Calculations on Y_Zr-La_Zr in ordered Hf₀.₅Zr₀.₅O₂ (space group Pc) (polar orthorhombic phase, Hf and Zr in alternate (001) planes, charge -1, spin 1/2, about C1 symmetry, nucleus: Zr with 7 O at 2.05 to 2.21 Å, 3.11 Å from the atom with the most spin) with hybrid DFT (HSE06) (remark: this charge is never the stable one; the isotropic part is numerically unsure by about 3 MHz; the isotropic part lacks core polarization) yield a ⁹¹Zr hyperfine interaction tensor eigenvalue closest to zero of 4.25 MHz, a ⁹¹Zr hyperfine interaction tensor eigenvalue of second-largest magnitude of 4.39 MHz and an A(⁹¹Zr) principal value (largest in magnitude) of 4.81 MHz.